revPBE0+SOC predicts that InGa$_5$ScP$_7$ in R3m has a theoretical electronic band gap of 2.4 eV. MACE-MPA-0 (machine-learned potential) gives Ba$_2$CaNbSe$_6$ in C2/m (remark: doubtful: it relaxed to a cell whose proportions differ from the given one's by over 8%) a volume of 30 Å³/atom. rVV10 gives GeSnS$_2$Te$_2$ in P3m1 an E$_{form}$ of -0.2 eV per atom. r²SCAN gives ordered Sn$_{0.5}$Ge$_{1.5}$C in P3m1 (+0.8% biaxial strain in the (0001) plane) a volume of 17 Å³/atom. r2SCAN+D3(BJ)-ATM+SOC gives ZrSe in Cmcm a volume of 20 Å³/atom. HSE06 gives Pt3S2 in R32 (remark: without LO-TO splitting) a highest-frequency Γ mode without LO–TO splitting of 300 cm-1. PBEsol gives ZnCdC$_2$N$_4$ in R$\bar{3}$m (1 + 1 superlattice) an average electron effective mass of 0.69 mₑ. PBEsol predicts that AlB7N8 in P3m1 (+1% biaxial strain in the (0001) plane, other dimensions held) has an energy difference ΔE with respect to the unstrained lattice of 3.403 meV/atom and a mean biaxial stress (tension positive) of 8.799 GPa. r²SCAN gives Pt3AuAl8 in Pm-3m a volume of 17 Å³/atom. AM05 predicts that ZrTi$_4$Mn in P$\bar{1}$ has a theoretical electronic band gap of 0.0 eV. r2SCAN+SOC gives LaRu$_2$Zn$_2$C in P4/mmm an E$_{form}$ of -0.3 eV per atom. HISS predicts that KLiO in F-43m (on the lattice of LiAgO) has a theoretical electronic band gap of 5.7 eV.